First-principles data

Calculations on MgSn4ZnO6 (space group No. 8) with DFT-LDA yield an average electron effective mass of 0.51 m₀. With LDA+SOC, we obtain for the (11-20) surface of LaFeO3 (space group R-3c) (5.4 Å film) a WF of 4.70 eV. Calculations on the (100) surface of Nb8Ge (space group Fmmm) (9.2 Å film) with r²SCAN+rVV10 yield an electronic DOS in a window of about ±0.2 eV centered on the Fermi energy of 1.058 states/eV per atom. Calculations on ReFeP (space group Pnma) with r²SCAN yield a computed energy gap of 0.00 eV. With HSE, we obtain for the (101) surface of La5Ag4Cu (space group P4/mmm) (10.8 Å film) a WF of 3.14 eV. With r²SCAN+rVV10, we obtain for GaAlBAs3 (010) (space group No. 8) (3.8 Å film) an electron affinity χ of 3.66 eV. With PBEsol+SOC, we obtain for a (0001) film of Ca3Mg4Y2 (about 10 Å thick (on the ordered crystal's own axes)) an electronic DOS in a window of about ±0.2 eV centered on the Fermi energy of 1.023 states/eV per atom. With DFT-LDA, we obtain for RhSn2 (101) (space group No. 140) (8.5 Å film) a WF of 4.43 eV. With r²SCAN+SOC, we obtain for V_Sr^× in SrZn4Ge3 (space group No. 123) (32-atom cell) an electronic DOS in a window of about ±0.4 eV centered on the Fermi energy of 0.234 states/eV per atom. With HSE, we obtain for Pt_Au in Au2Sn3 (space group No. 167) (1 in 12) an electronic DOS in a window of about ±0.4 eV centered on the Fermi energy of 0.378 states/eV per atom. Calculations on BeHgZn3Te5 (space group Imm2) with GGA-PBEsol yield an average electron effective mass of 0.08 m₀. With v2-sregTM, we obtain for Y_Ti in C15 TiCr2 (1 in 8) an electronic DOS in a window of about ±0.4 eV centered on the Fermi energy of 0.807 states/eV per atom.